We ran r²SCAN+rVV10 on orthorhombic As6In2Sr5 (space group Pbam, #55) and found that its bulk over shear modulus is 1.47, its longitudinal sound speed is 4.25 km/s, its transverse sound speed is 2.54 km/s, its mean sound speed is 2.81 km/s, its Debye temperature is 275 K and its minimum lattice thermal conductivity is 0.56 W/(m K).
When hexagonal CuGaMg3RhY3 (space group P-6, #174) is calculated with DFT-r2SCAN (remark: metallic, and in good metals electrons carry most of the heat), the bulk over shear modulus is 2.30, the longitudinal sound speed is 4.68 km/s, the transverse sound speed is 2.46 km/s, the mean sound speed is 2.75 km/s, the Debye temperature is 294 K and the minimum lattice thermal conductivity is 0.69 W/(m K).
When monoclinic AgH2InO8P2 (space group P2_1/c, #14) is calculated with DFT-r2SCAN, the bulk over shear modulus is 2.52, the longitudinal sound speed is 5.08 km/s, the transverse sound speed is 2.59 km/s, the mean sound speed is 2.90 km/s, the Debye temperature is 383 K and the minimum lattice thermal conductivity is 1.1 W/(m K).
When orthorhombic Ag5CuY6 (space group Immm, #71) is calculated with DFT-r2SCAN (remark: metallic, and in good metals electrons carry most of the heat), the bulk over shear modulus is 2.40, the longitudinal sound speed is 4.09 km/s, the transverse sound speed is 2.12 km/s, the mean sound speed is 2.37 km/s, the Debye temperature is 247 K and the minimum lattice thermal conductivity is 0.57 W/(m K).
We ran r²SCAN+rVV10 on monoclinic MnSb2Te4 (space group C2/m, #12) and found that its bulk over shear modulus is 2.10, its longitudinal sound speed is 2.74 km/s, its transverse sound speed is 1.48 km/s, its mean sound speed is 1.65 km/s, its Debye temperature is 156 K and its minimum lattice thermal conductivity is 0.32 W/(m K).
We ran r²SCAN+U on monoclinic Fe5O12Si3 (space group Cc, #9) and found that its bulk over shear modulus is 2.43, its longitudinal sound speed is 7.46 km/s, its transverse sound speed is 3.85 km/s, its mean sound speed is 4.31 km/s, its Debye temperature is 592 K and its minimum lattice thermal conductivity is 1.8 W/(m K).
When orthorhombic Au6Mg5Mn (space group Immm, #71) is calculated with DFT-r2SCAN (remark: metallic, and in good metals electrons carry most of the heat), the bulk over shear modulus is 2.70, the longitudinal sound speed is 3.63 km/s, the transverse sound speed is 1.81 km/s, the mean sound speed is 2.03 km/s, the Debye temperature is 233 K and the minimum lattice thermal conductivity is 0.60 W/(m K).
When monoclinic S4Sc8Se3 (space group C2/m, #12) is calculated with DFT-r2SCAN (remark: metallic, and in good metals electrons carry most of the heat), the bulk over shear modulus is 1.88, the longitudinal sound speed is 6.07 km/s, the transverse sound speed is 3.39 km/s, the mean sound speed is 3.77 km/s, the Debye temperature is 416 K and the minimum lattice thermal conductivity is 0.98 W/(m K).